Computed values

DD-PBE0 on HSE06 geometries predicts that a N–Mg defect pair (N$_{\mathrm{O}}$–Mg$_{\mathrm{In}}$) in bixbyite In$_2$O$_3$ in Ia$\bar{3}$, cubic (charge +1, spin 1/2, on the In site with 6 O at a mean 2.19 Å, about C1 symmetry, nucleus: Mg with 5 O at 2.02 to 2.12 Å and 1 N at 2.34 Å, part of the defect, 2.34 Å from the atom with the most spin) has a quadrupole coupling eQVzz/h of ²⁵Mg of 11.1 MHz and a net spin on the atom (in its Voronoi cell) of 0.011 electrons.